| crystal | symmetry | system | method | remark | result |
|---|---|---|---|---|---|
| NiMn4O8 | C2/m | at 600 K | r2SCAN+U | - | lattice thermal conductivity κL 6.8 W/mK; isotope-pure lattice thermal conductivity (LTC) 6.8 W/mK; lattice thermal conductivity of a polycrystal with 100 nm grains 5.3 W/mK; lattice thermal diffusivity 2.0 mm²/s; ρc_v 3.38 MJ/(m³ K); anharmonic phonon linewidth as a percentage of phonon frequency (weighted by heat capacity) 2.5 |
| CeHo3S6 | P21/m | at 600 K | r²SCAN | - | lattice thermal conductivity κL 1.7 W/mK; isotope-pure lattice thermal conductivity (LTC) 1.7 W/mK; lattice thermal conductivity of a polycrystal with 100 nm grains 1.4 W/mK; lattice thermal diffusivity 1.0 mm²/s; ρc_v 1.73 MJ/(m³ K); anharmonic phonon linewidth as a percentage of phonon frequency (weighted by heat capacity) 3.9 |
| C5A3 (Ca5Al6O14) | - | at 600 K | r²SCAN | - | lattice thermal conductivity κL 2.1 W/mK; isotope-pure lattice thermal conductivity (LTC) 2.1 W/mK; lattice thermal conductivity of a polycrystal with 100 nm grains 1.9 W/mK; lattice thermal diffusivity 0.71 mm²/s; ρc_v 2.94 MJ/(m³ K); anharmonic phonon linewidth as a percentage of phonon frequency (weighted by heat capacity) 4.9 |
| YBi2O4Cl | P4/mmm | at 600 K | r²SCAN | - | phonon thermal conductivity along the a axis 5.0 W/mK; κL along b 5.0 W/mK; κph ∥ c 0.72 W/mK |
| BaMgSbF | P4/nmm | at 600 K | r2SCAN+rVV10 | - | phonon thermal conductivity along the a axis 2.4 W/mK; κL along b 2.4 W/mK; κph ∥ c 1.5 W/mK |
| BiTiNbO6 | P1 | at 300 K | r²SCAN | - | lattice thermal conductivity κL 2.4 W/mK; isotope-pure lattice thermal conductivity (LTC) 2.4 W/mK; lattice thermal conductivity of a polycrystal with 100 nm grains 1.9 W/mK; lattice thermal diffusivity 1.0 mm²/s; ρc_v 2.39 MJ/(m³ K); anharmonic phonon linewidth as a percentage of phonon frequency (weighted by heat capacity) 3.7 |
| Sr2FeTaO6 | P2_1/c | at 300 K | r2SCAN+U | - | phonon thermal conductivity along the a axis 3.4 W/mK; κL along b 3.6 W/mK; κph ∥ c 3.1 W/mK |
| Ca4P2Te | I-42d | at 600 K | r2SCAN+rVV10 | - | phonon thermal conductivity along the a axis 1.0 W/mK; κL along b 1.0 W/mK; κph ∥ c 1.3 W/mK |
| ZnPd2PtO6 | Cmmm | at 600 K | r²SCAN | - | phonon thermal conductivity along the a axis 7.2 W/mK; κL along b 6.5 W/mK; κph ∥ c 8.9 W/mK |
| Ba6PtRu2O12Cl2 | P-3m1 | at 300 K | r²SCAN | - | lattice thermal conductivity κL 1.1 W/mK; isotope-pure lattice thermal conductivity (LTC) 1.1 W/mK; lattice thermal conductivity of a polycrystal with 100 nm grains 0.99 W/mK; lattice thermal diffusivity 0.62 mm²/s; ρc_v 1.80 MJ/(m³ K); anharmonic phonon linewidth as a percentage of phonon frequency (weighted by heat capacity) 4.0 |
| BiMnWO6 | Cc | at 300 K | r2SCAN+U | - | lattice thermal conductivity κL 1.9 W/mK; isotope-pure lattice thermal conductivity (LTC) 1.9 W/mK; lattice thermal conductivity of a polycrystal with 100 nm grains 1.6 W/mK; lattice thermal diffusivity 0.77 mm²/s; ρc_v 2.46 MJ/(m³ K); anharmonic phonon linewidth as a percentage of phonon frequency (weighted by heat capacity) 3.5 |
| Bi4O3(BO3)2 | P2_1/c | at 300 K | r²SCAN | - | lattice thermal conductivity κL 0.97 W/mK; isotope-pure lattice thermal conductivity (LTC) 0.98 W/mK; lattice thermal conductivity of a polycrystal with 100 nm grains 0.91 W/mK; lattice thermal diffusivity 0.43 mm²/s; ρc_v 2.24 MJ/(m³ K); anharmonic phonon linewidth as a percentage of phonon frequency (weighted by heat capacity) 6.5 |
| CaMg4S5 | C2/m | at 300 K | r²SCAN | - | phonon thermal conductivity along the a axis 5.9 W/mK; κL along b 6.9 W/mK; κph ∥ c 5.6 W/mK |
| Sr4PdO6 | R-3c | at 600 K | r²SCAN | - | phonon thermal conductivity along the a axis 1.9 W/mK; κL along b 1.9 W/mK; κph ∥ c 2.4 W/mK |
| ZnMnTi2O6 | R3 | at 600 K | r2SCAN+U | - | lattice thermal conductivity κL 3.1 W/mK; isotope-pure lattice thermal conductivity (LTC) 3.2 W/mK; lattice thermal conductivity of a polycrystal with 100 nm grains 2.6 W/mK; lattice thermal diffusivity 0.87 mm²/s; ρc_v 3.62 MJ/(m³ K); anharmonic phonon linewidth as a percentage of phonon frequency (weighted by heat capacity) 6.8 |
| hP12-WB2 | P6_3/mmc | at 600 K | r²SCAN | metallic, and in good metals electrons carry most of the heat; by r2SCAN, their part is 64 W/(m K) at 300 K; the lattice part leaves out scattering by electrons, so may be too high | lattice thermal conductivity κL 27 W/mK; isotope-pure lattice thermal conductivity (LTC) 29 W/mK; lattice thermal conductivity of a polycrystal with 100 nm grains 15 W/mK; lattice thermal diffusivity 6.8 mm²/s; ρc_v 3.98 MJ/(m³ K); anharmonic phonon linewidth as a percentage of phonon frequency (weighted by heat capacity) 0.83 |
| MnSc2ZrS6 | R3 | at 600 K | r²SCAN | - | lattice thermal conductivity κL 1.5 W/mK; isotope-pure lattice thermal conductivity (LTC) 1.5 W/mK; lattice thermal conductivity of a polycrystal with 100 nm grains 1.3 W/mK; lattice thermal diffusivity 0.80 mm²/s; ρc_v 1.93 MJ/(m³ K); anharmonic phonon linewidth as a percentage of phonon frequency (weighted by heat capacity) 6.3 |
| Ga-1212 Sr2EuCu2GaO7 | - | at 600 K | r²SCAN | - | lattice thermal conductivity κL 1.9 W/mK; isotope-pure lattice thermal conductivity (LTC) 1.9 W/mK; lattice thermal conductivity of a polycrystal with 100 nm grains 1.8 W/mK; lattice thermal diffusivity 0.64 mm²/s; ρc_v 3.00 MJ/(m³ K); anharmonic phonon linewidth as a percentage of phonon frequency (weighted by heat capacity) 5.9 |
| Bi2MnTe4 | R-3m | at 300 K | r2SCAN+rVV10 | - | lattice thermal conductivity κL 1.4 W/mK; isotope-pure lattice thermal conductivity (LTC) 1.4 W/mK; lattice thermal conductivity of a polycrystal with 100 nm grains 1.1 W/mK; lattice thermal diffusivity 1.1 mm²/s; ρc_v 1.27 MJ/(m³ K); anharmonic phonon linewidth as a percentage of phonon frequency (weighted by heat capacity) 2.9 |
| RbMgP | P4/nmm | at 300 K | r2SCAN+rVV10 | - | phonon thermal conductivity along the a axis 5.2 W/mK; κL along b 5.2 W/mK; κph ∥ c 1.7 W/mK |
| Ag2CdSiSe2S2 | C2 | at 300 K | r²SCAN | - | phonon thermal conductivity along the a axis 0.41 W/mK; κL along b 0.45 W/mK; κph ∥ c 0.51 W/mK |
| BaSr4Fe5O15 | P4/mmm | at 300 K | r2SCAN+U | metallic, and in good metals electrons carry most of the heat; the lattice part leaves out scattering by electrons, so may be too high | phonon thermal conductivity along the a axis 5.9 W/mK; κL along b 5.9 W/mK; κph ∥ c 3.8 W/mK |
| Ba2P2Se6 | P21/c | at 600 K | r2SCAN+rVV10 | - | lattice thermal conductivity κL 0.58 W/mK; isotope-pure lattice thermal conductivity (LTC) 0.58 W/mK; lattice thermal conductivity of a polycrystal with 100 nm grains 0.49 W/mK; lattice thermal diffusivity 0.41 mm²/s; ρc_v 1.41 MJ/(m³ K); anharmonic phonon linewidth as a percentage of phonon frequency (weighted by heat capacity) 5.4 |
| GdSI | Pmmn | at 300 K | r2SCAN+rVV10 | - | lattice thermal conductivity κL 2.0 W/mK; isotope-pure lattice thermal conductivity (LTC) 2.0 W/mK; lattice thermal conductivity of a polycrystal with 100 nm grains 1.6 W/mK; lattice thermal diffusivity 1.7 mm²/s; ρc_v 1.13 MJ/(m³ K); anharmonic phonon linewidth as a percentage of phonon frequency (weighted by heat capacity) 2.1 |